Calculated properties

Crystal  Space group  Functional  Result
KP₂TeO₈  #147  r2SCAN meta-GGA  electric field gradient V_zz at Te 0.82 ×10²¹ V/m²; asymmetry parameter of the electric field gradient at Te 0.00
TiAgIn₂  #123  r2SCAN meta-GGA  electric field gradient V_zz at In -0.87 ×10²¹ V/m²; asymmetry parameter of the electric field gradient at In 0.12; absolute value of the nuclear quadrupole coupling constant of indium 16.3 MHz; highest In NQR frequency 2.72 MHz
Ag₆SnF₁₂  #148  r2SCAN meta-GGA  electric field gradient V_zz at Ag 2.73 ×10²¹ V/m²; asymmetry parameter of the electric field gradient at Ag 0.27; electric field gradient V_zz at Sn 1.88 ×10²¹ V/m²; asymmetry parameter of the electric field gradient at Sn 0.00
AgSbS  #62  r²SCAN+rVV10  electric field gradient V_zz at S 13.1 ×10²¹ V/m²; asymmetry parameter of the electric field gradient at S 0.03; absolute value of the nuclear quadrupole coupling constant of sulfur 21.9 MHz; highest S NQR frequency 11.0 MHz
CaPdGe₃  #10  r2SCAN meta-GGA  electric field gradient V_zz at Ca 0.82 ×10²¹ V/m²; asymmetry parameter of the electric field gradient at Ca 0.81; absolute value of the nuclear quadrupole coupling constant of calcium 0.806 MHz; highest Ca NQR frequency 0.161 MHz; electric field gradient V_zz at Pd -6.62 ×10²¹ V/m²; asymmetry parameter of the electric field gradient at Pd 0.05
HoCo₂B₂  #139  r2SCAN meta-GGA  electric field gradient V_zz at Co 1.30 ×10²¹ V/m²; asymmetry parameter of the electric field gradient at Co 0.00; absolute value of the nuclear quadrupole coupling constant of cobalt 13.2 MHz; highest Co NQR frequency 2.82 MHz; electric field gradient V_zz at B 1.00 ×10²¹ V/m²; asymmetry parameter of the electric field gradient at B 0.00
Zr₈Pd₃In  #123  r2SCAN meta-GGA  electric field gradient V_zz at In -5.87 ×10²¹ V/m²; asymmetry parameter of the electric field gradient at In 0.00; absolute value of the nuclear quadrupole coupling constant of indium 110 MHz; highest In NQR frequency 18.3 MHz
Cu₂NiGeS₄  #5  r2SCAN meta-GGA  electric field gradient V_zz at Ni 5.53 ×10²¹ V/m²; asymmetry parameter of the electric field gradient at Ni 0.64; absolute value of the nuclear quadrupole coupling constant of nickel 21.7 MHz; highest Ni NQR frequency 11.5 MHz
Na₂Eu(CO₃)F₃  #61  r2SCAN meta-GGA  electric field gradient V_zz at C 3.01 ×10²¹ V/m²; asymmetry parameter of the electric field gradient at C 0.27
AgRhMo₂O₈  #164  r2SCAN meta-GGA  electric field gradient V_zz at Ag -6.42 ×10²¹ V/m²; asymmetry parameter of the electric field gradient at Ag 0.00; electric field gradient V_zz at Rh -0.66 ×10²¹ V/m²; asymmetry parameter of the electric field gradient at Rh 0.00; electric field gradient V_zz at Mo 1.22 ×10²¹ V/m²; asymmetry parameter of the electric field gradient at Mo 0.00
In₆GaBi₂  #38  r²SCAN+rVV10  electric field gradient V_zz at Ga 2.55 ×10²¹ V/m²; asymmetry parameter of the electric field gradient at Ga 0.38; absolute value of the nuclear quadrupole coupling constant of gallium 10.5 MHz; highest Ga NQR frequency 5.39 MHz; electric field gradient V_zz at Bi 20.6 ×10²¹ V/m²; asymmetry parameter of the electric field gradient at Bi 0.22
Rb₂VCl₄F  #123  r²SCAN+U+rVV10  electric field gradient V_zz at F 11.4 ×10²¹ V/m²; asymmetry parameter of the electric field gradient at F 0.43
Sc₆CSe₂  #14  r2SCAN meta-GGA  electric field gradient V_zz at C 0.54 ×10²¹ V/m²; asymmetry parameter of the electric field gradient at C 0.65; electric field gradient V_zz at Se -3.97 ×10²¹ V/m²; asymmetry parameter of the electric field gradient at Se 0.95
CaGeF₆  #225  r2SCAN meta-GGA  electric field gradient V_zz at Ca 0.00 ×10²¹ V/m²; electric field gradient V_zz at Ge 0.00 ×10²¹ V/m²; electric field gradient V_zz at F 14.6 ×10²¹ V/m²; asymmetry parameter of the electric field gradient at F 0.00
C₁₂H₆Br₂Cu₂FeN₈  #15  r²SCAN+rVV10  electric field gradient V_zz at Br 78.8 ×10²¹ V/m²; asymmetry parameter of the electric field gradient at Br 0.14; absolute value of the nuclear quadrupole coupling constant of bromine 588 MHz; highest Br NQR frequency 295 MHz
K₂Sc₂US₆  #12  r²SCAN+rVV10  electric field gradient V_zz at K -2.05 ×10²¹ V/m²; asymmetry parameter of the electric field gradient at K 0.02; absolute value of the nuclear quadrupole coupling constant of potassium 2.99 MHz; highest K NQR frequency 1.49 MHz; electric field gradient V_zz at Sc 0.49 ×10²¹ V/m²; asymmetry parameter of the electric field gradient at Sc 0.32